Computed values

Crystal; Space group; Functional; Remark; B/G; Longitudinal wave velocity [km s⁻¹]; S-wave velocity VS [km s⁻¹]; Debye velocity [km s⁻¹]; T_Debye [K]; Minimum lattice thermal conductivity [W/(m K)]
HfZr₅C₄; C2/m; DFT-r2SCAN; metallic, and in good metals electrons carry most of the heat; 1.57; 6.46; 3.79; 4.20; 501; 1.3